First-principles data

aluminum nitride AlN [P6$_{3}$mc, hexagonal], ordered alloy with Bi substituting for 1 of 8 N atoms, wurtzite phase, neutral Al$_{8}$N$_{7}$Bi cell with P3m1 symmetry, under uniaxial tensile stress in the [0001] direction; r²SCAN; transverse strain perpendicular to the loading direction and to [2$\bar{1}$$\bar{1}$0] at 10% tensile strain: -1.6 %
Ru [P6$_{3}$/mmc, hexagonal], ordered alloy with Al substituting for 1 of 16 Ru atoms, Ru$_{15}$Al (P$\bar{6}$m2), uncharged cell, stretched in the [0001] direction with all other strains free to relax; r²SCAN (remark: run without spin, though a magnetic state lies lower at the highest stress); transverse strain along [2$\bar{1}$$\bar{1}$0] at 1% tensile strain: -0.2 %; transverse strain along [2$\bar{1}$$\bar{1}$0] at 2.5% tensile strain: -0.6 %; transverse strain along [2$\bar{1}$$\bar{1}$0] at 5% tensile strain: -1.1 %; transverse strain along [2$\bar{1}$$\bar{1}$0] at 7.5% tensile strain: -1.5 %; transverse strain along [2$\bar{1}$$\bar{1}$0] at 10% tensile strain: -2.0 %; transverse strain along [2$\bar{1}$$\bar{1}$0] at 12.5% tensile strain: -2.4 %